DFT results

## wurtzite ZnO (P63mc), interstitial Zn, charge +2
DFT-r2SCAN results
Bader charge on a single Zn atom at 0.0 Å from the defect centre: 1.23 e
average net Bader charge of 3 oxygen atoms at a distance of 2.0 Å from the defect centre: -1.28 e
average net Bader charge of 3 oxygen atoms at a distance of 2.3 Å from the defect centre: -1.27 e
average net Bader charge of 3 zinc atoms at a distance of 2.4 Å from the defect centre: 1.25 e
average net Bader charge of 3 zinc atoms at a distance of 2.7 Å from the defect centre: 1.26 e
average net Bader charge of 3 zinc atoms at a distance of 3.8 Å from the defect centre: 1.28 e

## bare a-InGaZnO4 surface, surface Zn atom (bonded to 3 O, and to F of the adsorbate; 1.8 Å below the adsorbate-free surface's top heavy atom) beside intact adsorbed ClF3, surface coverage 0.86 nm⁻²
r²SCAN on r²SCAN+rVV10 geometries results
remark: one small patch, and a learned potential made the glass; partly dissociated, with a bond stretched by over 18%; at best metastable, as a reacted form is lower
initial-state Bader charge of Zn (no core hole): 1.32 e
Zn Bader charge (core-hole state, incl. hole charge): 1.91 e